Simulation summary

* KMnPdF5 (space group Amm2), element: Pd: r²SCAN+U+V average linear-response Hubbard U (r2SCAN) 4.95 eV, mean linear-response V (metal–ligand, r2SCAN) 1.34 eV
* CsMnI3 (space group P63/mmc): r²SCAN+U+V average linear-response Hubbard U (r2SCAN) 3.44 eV, mean linear-response V (metal–ligand, r2SCAN) -0.36 eV
* cubic TlCoCl$_{3}$ (thallium cobalt trichloride) (space group No. 221), element: Co: r²SCAN+U+V average linear-response Hubbard U (r2SCAN) 6.02 eV, mean linear-response V (metal–ligand, r2SCAN) 0.25 eV
* perovskite potassium vanadium trifluoride (space group No. 221), element: V: r²SCAN+U+V average linear-response Hubbard U (r2SCAN) 5.92 eV, mean linear-response V (metal–ligand, r2SCAN) 1.75 eV
* tetragonal CoFe$_{2}$F$_{6}$ (space group No. 136), element: Fe: r²SCAN+U+V average linear-response Hubbard U (r2SCAN) 5.73 eV, mean linear-response V (metal–ligand, r2SCAN) 1.06 eV
* monoclinic Co$_{2}$Mn$_{3}$F$_{10}$ (space group No. 12), element: Mn: r²SCAN+U+V average linear-response Hubbard U (r2SCAN) 4.62 eV, mean linear-response V (metal–ligand, r2SCAN) 1.05 eV
* orthorhombic KMn$_{2}$AsS (space group No. 63), element: Mn: r²SCAN+U+V average linear-response Hubbard U (r2SCAN) 4.91 eV, mean linear-response V (metal–ligand, r2SCAN) 0.09 eV
* tetragonal CuMnF$_{4}$ (space group No. 140), element: Cu: r²SCAN+U+V average linear-response Hubbard U (r2SCAN) 6.18 eV, mean linear-response V (metal–ligand, r2SCAN) 1.23 eV
* monoclinic Cr$_{5}$SBr$_{8}$ (space group No. 12), element: Cr: r²SCAN+U+V average linear-response Hubbard U (r2SCAN) 5.31 eV, mean linear-response V (metal–ligand, r2SCAN) 0.19 eV
* monoclinic MnF$_{3}$ (manganic fluoride) (space group No. 15), element: Mn: r²SCAN+U+V average linear-response Hubbard U (r2SCAN) 6.20 eV, mean linear-response V (metal–ligand, r2SCAN) 1.42 eV
* alpha-iron(II) sulphate, element: Fe: r²SCAN+U+V average linear-response Hubbard U (r2SCAN) 7.18 eV, mean linear-response V (metal–ligand, r2SCAN) 1.14 eV
* KNiCl3 (space group Pm-3m), element: Ni: r²SCAN+U+V average linear-response Hubbard U (r2SCAN) 5.86 eV, mean linear-response V (metal–ligand, r2SCAN) 0.37 eV